crystal; system; method; remark; result
methyl-terminated amorphous SiO2 with residual OH (2.8 Si-CH3 and 1.4 OH per nm²), a model of SiOCH; reaction O-H* + SiH3(NSi2H6) → O-SiH2(NSi2H6)* + H2, slab cell with a surface area of 1.45 nm²; ωB97M-V//r2SCAN+rVV10; "r2SCAN+rVV10 missed its lab check on barriers; one patch of a glass that a learned potential made; the slab may have a lower form"; "barrier height measured from the adsorbed state 1.58 eV; transition-state energy relative to the separated reactants 0.95 eV"
amorphous InGaZnO_x (In/Ga/Zn molar ratio 3/1/2); "In atom (bonded to 4 O; to 6 O without the defect; 2.50 Å from the defect) at interstitial H (charge +1; as a hydroxyl; nearest metals In at 2.5 Å, Zn at 2.5 Å, Zn at 2.5 Å, Ga at 2.7 Å and Ga at 3.0 Å)"; HSE06 on r2SCAN geometries; "such values missed their lab check, which had only other elements; a learned potential made the glass"; quadrupole coupling constant C_Q of ¹¹⁵In 130 MHz
B–Sr pair (neutral atoms, isolated); lowest-lying state found, central collision (b = 0), energy in the centre-of-mass frame; scalar-relativistic Hartree-Fock; not checked against measurements; "minimum internuclear distance at a collision energy of 1 eV 2.001 Å; minimum internuclear distance at a collision energy of 3 eV 1.791 Å; minimum internuclear distance at a collision energy of 10 eV 1.429 Å; minimum internuclear distance at a collision energy of 30 eV 1.106 Å; minimum internuclear distance at a collision energy of 100 eV 0.823 Å; minimum internuclear distance at a collision energy of 300 eV 0.578 Å"
a-InGaZnO4 (cooling rate 270 K/ps); "In atom (neighbours O at 2.12, 2.18, 2.22, 2.36 and 2.41 Å; H at 2.16 Å; nearest metal Ga at 2.93 Å; 2.11 Å from the defect) at an O vacancy holding one H (charge 0; as H on metal; the missing O was bonded to 1 In, 1 Ga and 2 Zn; nearest metals Zn at 1.7 Å, In at 2.1 Å, Ga at 2.3 Å, Zn at 2.4 Å and In at 3.4 Å)"; DFT (r2SCAN); "a learned potential made the glass; it may ionize in a larger cell; this form is never the stable one in HSE06"; "local s spin magnetization inside the PAW sphere 0.058 electrons; α minus β p-electron population in the atom's PAW sphere 0.045 electrons; d-orbital spin population in the atom's PAW sphere 0.007 electrons"